DFT results

DFT-PBEsol gives the band of the N-C stretch of CH3 bonded to N (mixed with the C-C stretch of CH3 bonded to C; the lower in wavenumber of 2 such; one mode per cell) at the reacting site after the step N-H* + Hf(NEtMe)4 → N-Hf(NEtMe)3* + HNEtMe on alpha-cristobalite SiO2 (101) surface carrying 4.9 × 10¹⁴ NH2/cm² (1.6 nm² surface cell) (remark: not checked against measurements; one of several forms of this termination; the product may have lower forms; rough, from few k-points) an infrared intensity (per cell, summed over both in-plane directions) of 190 km/mol.

r²SCAN+rVV10 predicts that the band of the bend of CH bonded to two C and Hf (mixed with the rock of CH3 bonded to N; the 3rd highest in wavenumber of 6 such; 2 modes per cell) at the reacting site after the step Si-H* + HfCp(NMe2)3 → Si-Hf(C5H5)(NMe2)2* + HNMe2 on Si(100)-(2×1)-H phase with all dimers doubly occupied as H–Si–Si–H (1.2 nm² surface cell) (remark: not checked against measurements; this method's intensities are noisy on Si and Ge, and weak ones by twofold or more; the product may have lower forms) has an infrared intensity (per cell, field normal to the surface) of 0.2 km/mol.